Computed values

1. the first intermediate in the aqueous cleavage of the Si-N bond of Si(NH2)2F-NHSiH3 (a cluster model of silicon nitride) by HF with H3PO4, 3 further explicit waters, etchant at 1 mol/L, its parts already together, associative path; at this point: adduct: B3LYP-D4/C-PCM Si–N(leaving group) distance 1.714 Å
2. CaAgBi (space group P6_3/mmc), r2SCAN structure: r2SCAN with spin–orbit coupling (remark: without dispersion, so weakly bound layers or chains may lie too far apart; its Fermi surface is small, so slight doping could change this greatly) ⟨vF⟩ 4.60 ×10⁵ m/s
3. Cl on O's site in amorphous In-Ga oxide (In:Ga = 1:5), charge +1, as a chloride ion, with Cl bonded to Ga at 2.39 Å, Ga at 2.40 Å, Ga at 2.41 Å: r²SCAN (remark: a learned potential made the glass) ω_max of the defect (harmonic, host fixed) 316 1/cm, net Bader charge of that chlorine atom -0.66 e
4. amorphous SiO2 with 4.1 OH per nm², C atom (in C4H8O; bonded to 2 H and 2 C; C-C 1.51 to 1.52 Å) of reacted butanal (inserted into a surface Si-O bond), coverage 0.69 per nm²: r2SCAN on r2SCAN+rVV10 geometries (remark: one small patch, and a learned potential made the glass; the surface is metastable, as it has a lower form; other products may be lower) Bader effective charge of carbon in the ground state 0.04 e, Bader charge on C in the core-hole state, including the charge of the hole -1.07 e, increase in the adsorbate's Bader electron population with the core hole (an overestimate of the charge transfer) 0.17
5. aluminum arsenide (AlAs), interstitial Si, charge +2, no free-carrier scattering, 1e20 defects/cm³: PBEsol (partly with r2SCAN force constants) + T-matrix and Boltzmann transport (remark: the same calculation in r2SCAN missed its lab check on dopants that give free carriers; the defect's scattering is probably a little low) mean phonon-defect scattering rate at 0.5 THz (force-constant perturbation only) 0.035 ns⁻¹, mean phonon-defect scattering rate at 1 THz (force-constant perturbation only) 0.80 ns⁻¹, mean phonon-defect scattering rate at 1.5 THz (force-constant perturbation only) 12 ns⁻¹, mean phonon-defect scattering rate at 2 THz (force-constant perturbation only) 130 ns⁻¹, mean phonon-defect scattering rate at 3 THz (force-constant perturbation only) 78 ns⁻¹, mean phonon-defect scattering rate at 4 THz (force-constant perturbation only) 75 ns⁻¹
6. the gas-phase dissociative ionization e⁻ + AsMe → As + CH3⁺ + 2 e⁻: r2SCAN-D4//ωB97X-D3(BJ) (remark: not checked against measurements) thermochemical threshold at 0 K 12.48 eV
7. HF adsorbed on Mo(110), with half a layer of O in threefold hollows (2×1), coverage 0.89 per nm², intact: r2SCAN+rVV10 (remark: at best metastable, as a reacted form is lower in r2SCAN+rVV10) energy cost of deforming the surface to its adsorbed geometry 0.10 eV, molecular deformation energy on adsorption 0.10 eV, interaction energy between the deformed adsorbate and the deformed surface -0.71 eV, Ec^nl contribution to E_ads -0.11 eV, adsorption-induced change in zero-point energy 0.06 eV, highest adsorbate harmonic frequency 2858 1/cm
8. substitutional N on one Se site with an adjacent Se vacancy on the opposite side of free-standing monolayer 2H-MoSe2: HSE06 stable charge state at midgap Fermi level 0.00 e, largest stable q (signed) 1 e, most negative thermodynamically stable charge -1 e
9. the hcp Ru(0001) / fcc Rh(111) junction, the lowest in energy of 3 small samples, listed from the bottom up, strained by up to 0.3%, close-packed rows parallel, with about 50% of the atoms exchanged at random between the two interfacial planes: PBEsol (remark: the same calculation in r2SCAN missed its lab check; the mixing is imposed, and needn't be stable) work of adhesion between Ru (bottom) and Rh (top), including the demixing energy 5.49 J m⁻²
10. BaTiO3 (perovskite, 8 f.u. cell, 6 Ca in place of Ba), one quasi-random cell, stress-free, space group P42mc: r2SCAN+rVV10 (remark: not checked against measurements) effective co-ordination number of barium 11.0, greatest distance of any Ba atom from its ideal site 0.03 Å, average Ti–ligand bond length 1.940 Å, minimum Ti bond distance d_min 1.830 Å, effective co-ordination number of titanium 5.5, greatest distance of any Ti atom from its ideal site 0.19 Å
11. CF3CHCHC(CF3)O/θ-CuAl2(001) (Al-terminated): rev-vdW-DF2 (remark: this method missed its lab check) adsorption energy, with more negative values meaning stronger binding -3.29 eV, E_form using H2O, CH4, HF and H2 gases as references 6.32 eV
12. amorphous InGaZnO4 of low density (4.75 g/cm³), O atom (bonded to 1 In, 1 Ga and 1 Zn; 3.22 Å from the defect) at an O vacancy holding two H (charge +2; as one H on metal and a hydroxyl; the missing O was bonded to 2 In and 1 Zn; nearest metals In at 2.0 Å, Zn at 2.5 Å, Zn at 2.8 Å, Zn at 3.7 Å and Ga at 4.0 Å): r²SCAN (remark: such values missed their lab check; a learned potential made the glass; includes a lasting rearrangement of the glass) ¹⁷O C_Q 5.86 MHz, asymmetry parameter of the nuclear quadrupole interaction 0.31